Simulation summary

formula & space group & theory & result \\
\hline
Ni$_{7}$Pt$_{2}$Co$_{2}$ & C2/m & PET-OMat-S (machine-learned potential) & Voigt–Reuss–Hill shear modulus 86.47 GPa; Young's modulus E in the Hill approximation 227.2 GPa; ν (Hill average) 0.314; longitudinal acoustic velocity (polycrystalline average) 5.200 km/s; transverse wave speed c$_{T}$ in a polycrystalline solid 2.708 km/s; θ$_{D}$^el 396.7 K \\
Al$_{2}$PtMo$_{4}$Nb & Pm & PET-OMAD-S (machine-learned potential) & Voigt–Reuss–Hill shear modulus 92.75 GPa; Young's modulus E in the Hill approximation 242.6 GPa; ν (Hill average) 0.308; longitudinal acoustic velocity (polycrystalline average) 5.824 km/s; transverse wave speed c$_{T}$ in a polycrystalline solid 3.068 km/s; θ$_{D}$^el 411.5 K \\
TiFeB2 & P21/c & PET-OMat-S (machine-learned potential) & Voigt–Reuss–Hill shear modulus 159.1 GPa; Young's modulus E in the Hill approximation 380.1 GPa; ν (Hill average) 0.195; longitudinal acoustic velocity (polycrystalline average) 8.629 km/s; transverse wave speed c$_{T}$ in a polycrystalline solid 5.313 km/s; θ$_{D}$^el 831.9 K \\
WTi$_{3}$N$_{6}$ & Cmc2$_{1}$ & PET-OMAD-S (machine-learned potential) & Voigt–Reuss–Hill shear modulus 56.54 GPa; Young's modulus E in the Hill approximation 151.8 GPa; ν (Hill average) 0.342; longitudinal acoustic velocity (polycrystalline average) 5.995 km/s; transverse wave speed c$_{T}$ in a polycrystalline solid 2.937 km/s; θ$_{D}$^el 449.5 K \\
Ni$_{2}$Pd$_{2}$Ti$_{3}$P$_{4}$ & Pm & MACE-MPA-0 (machine-learned potential) & Voigt–Reuss–Hill shear modulus 63.56 GPa; Young's modulus E in the Hill approximation 165.7 GPa; ν (Hill average) 0.304; longitudinal acoustic velocity (polycrystalline average) 6.010 km/s; transverse wave speed c$_{T}$ in a polycrystalline solid 3.191 km/s; θ$_{D}$^el 435.8 K \\
Zn$_{4}$O$_{3}$Te & I$\bar{4}$2m & DFT (PBEsol) & Voigt–Reuss–Hill shear modulus 29.58 GPa; Young's modulus E in the Hill approximation 81.04 GPa; C11 146.5 GPa; C12 96.35 GPa; C13 93.52 GPa; C33 103.0 GPa \\
NbFe2 & Fd-3m & PET-OMat-S (machine-learned potential) & Voigt–Reuss–Hill shear modulus 60.46 GPa; Young's modulus E in the Hill approximation 158.5 GPa; C11 206.8 GPa; C12 106.4 GPa; C44 68.45 GPa; ν (Hill average) 0.311 \\
Ga$_{2}$In$_{2}$BAs$_{5}$ & R3m & MACE-MPA-0 (machine-learned potential) & Voigt–Reuss–Hill shear modulus 23.72 GPa; Young's modulus E in the Hill approximation 62.98 GPa; C11 97.88 GPa; C12 46.93 GPa; C13 35.71 GPa; C33 116.0 GPa \\
cadmium metatantalate & P4$_{2}$/mnm & r2SCAN meta-GGA & Voigt–Reuss–Hill shear modulus 78.59 GPa; Young's modulus E in the Hill approximation 209.1 GPa; C11 259.2 GPa; C12 178.8 GPa; C13 151.9 GPa \\
ZnMnIn$_{2}$F$_{6}$ & Fm$\bar{3}$m & r2SCAN meta-GGA & Voigt–Reuss–Hill shear modulus 22.83 GPa; Young's modulus E in the Hill approximation 62.55 GPa; C11 121.8 GPa; C12 59.45 GPa; C44 18.49 GPa; maximum local spin moment 4.430 Bohr magnetons \\
Sc₂NaAsO₆ & R3 & SevenNet-0 (machine-learned potential) & Voigt–Reuss–Hill shear modulus 59.37 GPa; Young's modulus E in the Hill approximation 153.5 GPa; C11 231.8 GPa; C12 111.0 GPa; C13 64.77 GPa; C33 184.9 GPa \\
ordered TiSe$_{0.75}$S$_{0.25}$ & C2 & r2SCAN meta-GGA & Voigt–Reuss–Hill shear modulus 89.73 GPa; Young's modulus E in the Hill approximation 218.7 GPa; ν (Hill average) 0.218; longitudinal acoustic velocity (polycrystalline average) 6.562 km/s; transverse wave speed c$_{T}$ in a polycrystalline solid 3.939 km/s; θ$_{D}$^el 509.3 K \\